Q: What does HSE06+D3(BJ) give for the point defect v_I^0 (site 2 of 2) in SnI2O6F2 (P2_1, No. 4) (44-atom supercell, elemental reference states) (remark: doubtful: it includes the strain energy of another functional's geometry)?
A: The formation enthalpy is 4.21 eV.

Q: What does BEEF-vdW give for the point defect Va_Fe^0 (8-fold site) in VFe4Al3 (P4/mmm, No. 123) (32-atom supercell, elemental reference states) (remark: doubtful: it includes the strain energy of another functional's geometry)?
A: The formation enthalpy is 1.19 eV.

Task: estimate the HSE result for the point defect S_i^0 in Zr4AsN2S (P-6m2, No. 187) (32-atom supercell, elemental reference states) (remark: doubtful: it includes the strain energy of another functional's geometry).
Answer: formation enthalpy 3.76 eV

Task: estimate the HSE result for the point defect v_P^0 in Cs3Ag3P2 (R-3m, No. 166) (32-atom supercell, elemental reference states) (remark: doubtful: it includes the strain energy of another functional's geometry).
Answer: formation enthalpy 2.80 eV